Calculated properties

formula & symmetry & method & result \\
\hline
TlBiO$_{2}$(NO$_{3}$)$_{2}$ & P2/c & G0W0 from r2SCAN & one-shot GW band gap 3.20 eV \\
VReO6 & C2 & HSE06 & computed minimum direct energy gap 3.02 eV \\